When Si on Hf's site next to interstitial H in HfZrO4 (Pc) (polar orthorhombic phase, Hf and Zr in alternate (001) planes, charge -1, atom: Si with 1 H at 1.40 Å and 3 O at 1.64 to 1.66 Å, part of the defect) is calculated with PBEsol ΔSCF on r2SCAN geometries (remark: such values missed their lab check; the frozen core may make Si's shifts 10 to 20% too large), the core-level Si 2p binding-energy shift (relative to Si on Hf's site at charge 0) is -1.50 eV.